First-principles data

At the DFT-HSE06 level, a vanadium atom occupying a Sm lattice site in rhombohedral RbSmO<sub>2</sub> in R-3m (remark: further charges may be stable; 4f levels left out) shows an ε(+2/+1) − E<sub>v</sub> of 2.16 eV, an E<sub>c</sub> − ε(+2/+1) of 2.77 eV, an ε(+1/0) − E<sub>v</sub> of 2.75 eV, an E<sub>c</sub> − ε(+1/0) of 2.18 eV, an ε(0/-1) − E<sub>v</sub> of 3.63 eV and an E<sub>c</sub> − ε(0/-1) of 1.30 eV. At the r²SCAN with HSE06 band edges level, a N atom occupying an O lattice site in tetragonal lanthanum copper oxyselenide (LaCuOSe) in P4/nmm (defect formation energy minimized over growth conditions) shows an E<sub>f</sub>(q = 0, E<sub>F</sub> = E<sub>VBM</sub>) of 2.94 eV and an E<sub>f</sub>(q = -1, E<sub>F</sub> = E<sub>VBM</sub>) of 2.98 eV.